Computed values

[DFT (LDA)] LuMoO4Cl (space group P-1), (010) surface, 11.9 Å film: conduction band minimum below the vacuum level = 5.41 eV